Compound, System, Method, Remark, Initial-state Zn 1s binding energy relative to the average for zinc in the defect-free film [eV], Initial-state ΔBE(Zn 1s) vs. the same atom without the defect [eV]
amorphous gallium zinc oxide with an atomic Ga:Zn ratio of 1:2, "Zn atom (bonded to 4 O; 3.17 Å from the defect) at an O vacancy holding two H (charge 0; as two H on metals; the missing O was bonded to 1 Ga and 3 Zn; nearest metals Ga at 1.8 Å, Zn at 2.1 Å, Zn at 2.2 Å, Zn at 3.1 Å and Zn at 3.2 Å)", DFT (r2SCAN), not checked against measurements; a learned potential made the glass; includes a lasting rearrangement of the glass; with the core hole its sign may differ, -0.01, 0.03